First-principles data

According to r2SCAN+rVV10, Ga1 Rb1 Te3 Yb1 [Cmcm] has an average net Bader charge per Rb atom of 0.80 e, an average net Bader charge per Yb atom of 1.52 e, an average net Bader charge per Ga atom of 0.58 e and an average net Bader charge per Te atom of -0.97 e.
According to r2SCAN, YRuIn2 [Cmcm] has an average net Bader charge per Y atom of 1.63 e, an average net Bader charge per Ru atom of -1.33 e and an average net Bader charge per In atom of -0.15 e.
At the r2SCAN level, SrMnOS [Pnma] shows an average net Bader charge per Sr atom of 1.56 e, an average net Bader charge per Mn atom of 1.29 e, an average net Bader charge per O atom of -1.42 e and an average net Bader charge per S atom of -1.42 e.
According to r2SCAN, Ba2AuZn [Amm2] has an average net Bader charge per Ba atom of 1.07 e, an average net Bader charge per Au atom of -1.45 e and an average net Bader charge per Zn atom of -0.70 e.
According to r2SCAN+rVV10, C<sub>18</sub>H<sub>17</sub>ClN<sub>2</sub>O<sub>2</sub> [P-1] has an average net Bader charge per C atom of 0.18 e, an average net Bader charge per H atom of 0.06 e, an average net Bader charge per O atom of -1.02 e, an average net Bader charge per N atom of -0.96 e and an average net Bader charge per Cl atom of -0.26 e.
At the r2SCAN level, Ce2ThS5 [Pnma] shows an average net Bader charge per Ce atom of 1.91 e, an average net Bader charge per Th atom of 2.37 e and an average net Bader charge per S atom of -1.24 e.
According to r2SCAN, KAl5S8 [C2/m] has an average net Bader charge per K atom of 0.85 e, an average net Bader charge per Al atom of 2.37 e and an average net Bader charge per S atom of -1.58 e.
At the r2SCAN level, Ga6 Ni6 Sc1 [Immm] shows an average net Bader charge per Sc atom of 1.58 e, an average net Bader charge per Ni atom of -0.38 e and an average net Bader charge per Ga atom of 0.12 e.
At the r2SCAN+U level, Ce1 Mo1 O8 Zr2 [Cmmm] shows an average net Bader charge per Ce atom of 2.43 e, an average net Bader charge per Zr atom of 2.69 e, an average net Bader charge per Mo atom of 2.42 e and an average net Bader charge per O atom of -1.28 e.
According to r2SCAN+rVV10, Cs4PoO4 [P-1] has an average net Bader charge per Cs atom of 0.80 e, an average net Bader charge per Po atom of 2.02 e and an average net Bader charge per O atom of -1.31 e.
According to r2SCAN+U, ZnCoF5 [P-1] has an average net Bader charge per Zn atom of 1.57 e, an average net Bader charge per Co atom of 2.01 e and an average net Bader charge per F atom of -0.72 e.
According to r2SCAN+rVV10, C<sub>14</sub>H<sub>14</sub>BrN [P-1] has an average net Bader charge per C atom of 0.05 e, an average net Bader charge per H atom of 0.04 e, an average net Bader charge per N atom of -1.22 e and an average net Bader charge per Br atom of -0.11 e.
At the r2SCAN level, In1 Pd1 U1 [P-62m] shows an average net Bader charge per U atom of 1.40 e, an average net Bader charge per Pd atom of -1.27 e and an average net Bader charge per In atom of -0.13 e.
According to r2SCAN, MnFe3Pt12 [P4/mmm] has an average net Bader charge per Mn atom of 1.12 e, an average net Bader charge per Fe atom of 1.05 e and an average net Bader charge per Pt atom of -0.36 e.
According to r2SCAN, Al2 Sc1 Y1 [P4/mmm] has an average net Bader charge per Y atom of 1.29 e, an average net Bader charge per Sc atom of 1.31 e and an average net Bader charge per Al atom of -1.30 e.
At the r2SCAN level, perovskite CaHfO<sub>3</sub> shows an average net Bader charge per Ca atom of 1.60 e, an average net Bader charge per Hf atom of 2.69 e and an average net Bader charge per O atom of -1.43 e.